According to DFT-PBEsol, the band of the bend of OH bonded to Si (mixed with the Si-O stretch of OH bonded to Si; motion of the slab's own bonds; the lower in wavenumber of 2 such; one mode per cell) at the reacting site before the step O-SiMe3* + SiCl4 → O-SiCl3* + SiMe3Cl (earlier: SiMe3(NMe2) binds at O-H and loses NMe2 as HNMe2) on α-cristobalite SiO2(101) with 4.9 single silanols per nm² (1.6 nm² cell) (remark: not checked against measurements) has an IR band intensity per simulation cell (electric field along the surface normal) of 6.7 km/mol.